{"formula": "Pd-In compound Pd5In", "sg": "P2/m, No. 10", "xc": "DFT (LDA)", "calculated Eg [eV]": 0.00}
{"formula": "B2PSb", "sg": "I-42d, No. 122", "case": "lattice fixed to that of B2PAs", "xc": "DFT-HSE06", "calculated Eg [eV]": 1.51}